First-principles data

With r2SCAN, we obtain for the recoil ejection of Si from the surface of bare Si(100), with buckled dimers (p(2×2)) (kick 25° from the outward normal at a random open azimuth to the Si atom, which has 3 Si-Si bonds to the surface and is outermost, 1.18 nm² cell at 0 K) a mean length of its Si-Si bonds to the surface (before the kick) of 2.37 Å.